Calculated properties

- CaBiSc2O6 in R3: r²SCAN 6s orbital population per Bi atom (occupied states) 1.5, Bi 6s-band center vs. VBM (occupied states) -8.55 eV, 6p orbital population per Bi atom (occupied states) 1.2, Bi 6p-band center vs. VBM (occupied states) -4.21 eV, 3d orbital population per Sc atom (occupied states) 1.2, Sc 3d-band center vs. VBM (occupied states) -3.08 eV
- CsTlSiS3 in P-1: r2SCAN+rVV10 3p orbital population per S atom (occupied states) 4.8, S 3p-band center vs. VBM (occupied states) -2.07 eV
- V6Ga2C in I4/mmm: r²SCAN 3d orbital population per V atom (occupied states) 3.9, centroid of the occupied V 3d PDOS (EF = 0) -1.79 eV, 4s orbital population per Ga atom (occupied states) 1.2, centroid of the occupied Ga 4s PDOS (EF = 0) -7.28 eV, 4p orbital population per Ga atom (occupied states) 2.6, centroid of the occupied Ga 4p PDOS (EF = 0) -2.93 eV
- Sc2Pt3In5 in Cmc21: r²SCAN 5p orbital population per In atom (occupied states) 2.2, centroid of the occupied In 5p PDOS (EF = 0) -3.42 eV